Calculated properties

crystal & system & theory & remark & nearest-neighbor Li-O distance (charge state -2) [Å] & Li off-site displacement, q = -2 [Å] \\
\hline
tetragonal perovskite PTO & Li on the Ti site & r2SCAN & this charge state isn't settled & 2.00 & 0.10 \\
normal spinel magnesium aluminate & Li on the Al site & HSE06 & - & 2.07 & 0.02 \\